DFT results

## InGaO3(001) (Pna2_1)
r2SCAN meta-GGA results
remark: may be polar
surface energy: 1.53 J m⁻²